| formula | symmetry | system | functional | remark | result |
|---|---|---|---|---|---|
| Pt₃Co₂Rh₂Ir | Fmmm | lattice parameters set to IrRh₂Co₂Ni₃ values | SOGGA | - | DOS within ~0.2 eV of EF 1.130 states/eV per atom; spin polarisation in the vicinity of the Fermi level -7.57 %; largest local magnetic moment (spin contribution) 1.397 μ_B |
| Cu4GeSb3 | Pm-3m | - | DFT-r2SCAN | doubtful | DOS within ~0.2 eV of EF 0.440 states/eV per atom |